Simulation summary

crystal; system; theory; remark; E_a (forward) [eV]
near-interface oxygen vacancy in a-Hf0.5Zr0.5O2/a-SiO2; 0.3 Å into the amorphous Hf0.5Zr0.5O2 from interface 1, total charge +1, reaction: H in the O vacancy → the vacancy + H on a nearby anion; r2SCAN; "one path at one site in one model; not checked against measurements"; 2.17